Compound & Space group & Method & Remark & Average electron effective mass [mₑ] \\
\hline
KBiTi2O6 & Amm2 & GGA-PBEsol & doubtful & 2.63 \\